DFT results

1. TiVN (P4/nmm): SCAN formation enthalpy -1.4 eV/atom
2. LuScAsTe (R3m): GGA-PBEsol formation enthalpy -1.4 eV/atom
3. PdNi$_{2}$InSb (P3m1): LDA formation enthalpy -0.3 eV/atom
4. RbPbSbBr2Cl4 (C2): PET-MAD-S 1.6 (machine-learned potential) formation enthalpy -1.4 eV/atom